{"formula": "initially unpassivated aluminum (110) surface with bromine adsorbed to an areal density of 2.2 atoms/nm²", "case": "0.90 nm² cell", "xc": "r2SCAN+rVV10", "remark": "from a provisional projection", "average Br–Al ICOHP of added Br bonded to 1 Al [eV]": -6.15, "mean bromine–aluminum bond order (ICOBI) for added bromine bound to 1 Al": 0.85}